DFT results

| formula | space group | system | functional | remark | result |
|---|---|---|---|---|---|
| Ta5NbSb2 | P-4m2 | - | r²SCAN | - | density of states within about 0.4 eV of the Fermi level 0.430 states/eV per atom; energy of mixing from Nb3Sb and Ta3Sb in the Pm-3n structure 0.295 meV/atom |
| Ba4O12Ti3Zr | Im-3m, #229 | - | rigid-ion Morse (force field) | doubtful: the cell and its end members may not have kept one structure | energy of mixing from BaTiO3 and BaZrO3 in the Pm-3m structure -3.559 meV/atom |
| S2Se4Sn3 | P3m1, #156 | niobium replacing tin (site 2 of 3), 1 out of 12 | r2SCAN+D3(BJ) | doubtful | substitution energy -1.3 eV |
| (100) CoFe2Mn2 surface | C2/m, #12 | 17.2-Å-thick slab | r²SCAN | - | calculated band gap 0.0 eV |